{"compound": "ZnSe with 10^16.5 nitrogen dopant atoms per cubic centimetre, synthesized at 900 °C with the anion share set to 0.31", "method": "VASP (PBEsol)", "log10 of the hole concentration in cm⁻³": 16.48, "acceptor ionization energy EA [eV]": 0.0820, "log₁₀ of the concentration of compensating charges in cm⁻³": 13.14, "supersaturation Δμ [eV]": -0.356}
{"compound": "ZnThTeO6", "space_group": "P312, No. 149", "system": "(11-20) facet", "method": "r2SCAN+rVV10", "semilocal ionisation potential IP = E_vac − EV [eV]": 7.45, "semi-local DFT electron affinity (EA) [eV]": 3.95}
{"compound": "⅓ Br + ⅓ H + ⅓ SiH3 on Si(111) at +0.5% strain", "method": "VASP (PBE)", "grafting energy [eV per site]": -0.242, "ionization potential [eV]": 4.95, "EA [eV]": 4.40}
{"compound": "LaRu2C2", "space_group": "Fddd, No. 70", "system": "(111) facet", "method": "RPBE", "E_ads(C) from RPBE [eV]": 1.96, "E_ads(O) from RPBE [eV]": -0.72, "RPBE adsorption energy of C relative to that of O [eV]": 2.68}
{"compound": "rock-salt ScC", "space_group": "Fm-3m", "experiment": "density 3.59 g/cm³", "method": "DFT-PBE", "ρ [g cm⁻³]": 3.69, "formation energy ΔEcp relative to the most competing phases [meV per atom]": 310, "crystal binding energy relative to isolated atoms [eV/atom]": 6.14, "DOS(EF) [per eV per atom]": 0.71}
{"compound": "AcAsO3", "space_group": "P2_1/m, No. 11", "method": "DFT-r2SCAN", "cell volume per atom [A^3/atom]": 15.3}
{"compound": "RhBr3", "space_group": "C2/m, No. 12", "method": "r2SCAN+rVV10", "cell volume per atom [A^3/atom]": 25.9}
{"compound": "zircon-type CaCrO4", "experiment": "formation enthalpy -1379 kJ/mol (298.15 K)", "method": "DFT-r2SCAN", "formation energy per atom [eV/atom]": -2.53}
{"compound": "ScNb4", "space_group": "P4/nmm, No. 129", "method": "DFT-PBE", "ρ [g cm⁻³]": 7.13, "formation energy ΔEcp relative to the most competing phases [meV per atom]": 44, "crystal binding energy relative to isolated atoms [eV/atom]": 6.37, "DOS(EF) [per eV per atom]": 1.53}
{"compound": "ZnBeTe2", "space_group": "I-42d, No. 122", "method": "DFT-HSE06", "theoretical minimum vertical gap between the valence and conduction bands [eV]": 2.84, "ρ [g cm⁻³]": 5.38, "formation energy ΔEcp relative to the most competing phases [meV per atom]": 11}
{"compound": "LaCoSi", "space_group": "P4/nmm, No. 129", "method": "r2SCAN+rVV10", "remark": "the magnetic order is undecided", "net magnetic moment μ [Bohr magnetons per atom]": 0.00}
{"compound": "TlCdAsS3", "space_group": "Cmce, No. 64", "method": "r2SCAN+rVV10", "formation energy per atom [eV/atom]": -0.48}
{"compound": "Ta7Mo2Sn", "space_group": "P4/nmm, No. 129", "system": "(001) facet", "method": "r2SCAN+rVV10", "WF [eV]": 4.31}
{"compound": "CrB-type YSi", "space_group": "Cmcm", "experiment": "formation enthalpy -135 kJ/mol (298 K)", "method": "DFT-r2SCAN", "formation energy per atom [eV/atom]": -0.90}
{"compound": "RbLi2Sb", "space_group": "Fm-3m", "method": "r2SCAN+rVV10", "cell volume per atom [A^3/atom]": 25.0}
{"compound": "Mo3Se2Br2", "space_group": "P-1, No. 2", "method": "DFT-HSE06", "theoretical minimum vertical gap between the valence and conduction bands [eV]": 2.12}
{"compound": "SnMe3(OCH2CF3), 250 °C", "method": "Our DFT code (PBE-D3)", "reaction energy on oxide [eV]": -0.23, "common logarithm of the selectivity for the oxide surface": 0.97, "log₁₀ of the exposure needed for conformal coating of the hole (Pa·s)": 3.47, "log₁₀(fraction of the slower surface coated)": -0.55}
{"compound": "ThPtSi", "space_group": "I41md", "method": "r2SCAN+rVV10", "net magnetic moment μ [Bohr magnetons per atom]": 0.00}
{"compound": "Pb2CdF6", "space_group": "Immm", "system": "ion: F, by: vacancy, directions: 1", "method": "a learned potential (on structures that it relaxed and DFT didn't)", "vacancy-mediated F migration barrier (MLIP) [eV]": 0.11}
{"compound": "WS2: monolayer WS2 with 3 S removed, structure b2903f", "method": "DFT-r2SCAN", "ΔE vs. initial structure [eV]": -0.34}
{"compound": "K2Zr3Se6", "space_group": "C2/m", "system": "no spin", "method": "DFT-PBE", "cell volume per atom [A^3/atom]": 27.8}
{"compound": "LiRh", "space_group": "P-6m2, No. 187", "method": "DFT-r2SCAN", "remark": "the magnetic order is undecided", "net magnetic moment μ [Bohr magnetons per atom]": 0.00}
{"compound": "La2C2Te", "space_group": "C2/m", "method": "DFT-r2SCAN", "ρ [g cm⁻³]": 6.00, "formation energy ΔEcp relative to the most competing phases [meV per atom]": -74, "crystal binding energy relative to isolated atoms [eV/atom]": 6.07, "DOS(EF) [per eV per atom]": 0.39}
{"compound": "AlVO4", "space_group": "C2/m, No. 12", "method": "r2SCAN+rVV10", "net magnetic moment μ [Bohr magnetons per atom]": 0.00}